r2SCAN predicts that Mn$_3$Co [#123] has a ρλ product along the least favorable axis of 12.8 ×10⁻¹⁶ Ω m² and a spin polarization P of the electric current of 28 %. r2SCAN predicts that Zr$_2$RhPd$_5$ [#55] has a ρλ product along the least favorable axis of 22.1 ×10⁻¹⁶ Ω m². r2SCAN predicts that Ba$_3$Pd$_2$Zn$_3$ [#63] has a ρλ product along the least favorable axis of 49.5 ×10⁻¹⁶ Ω m². r2SCAN predicts that Sc$_3$ZrAl$_8$ [#156] has a ρλ product along the least favorable axis of 31.0 ×10⁻¹⁶ Ω m².